First-principles data

DFT (r2SCAN) gives TlAmMo2O8 [P4/nnc] a net magnetic moment μ of 0.50 μB/atom.
r2SCAN+U predicts that VPO4 [P63mc] has a net magnetic moment μ of 0.00 μB/atom.
r2SCAN+U+rVV10 gives SrCo2Cl6 [C2/c] a net magnetic moment μ of 0.00 μB/atom.
DFT (r2SCAN) gives Eu2Re2O7 [Ima2] a net magnetic moment μ of 0.00 μB/atom.